LuAu$_{3}$Ga$_{2}$O$_{6}$ in #193; r2SCAN; bulk modulus: 156 GPa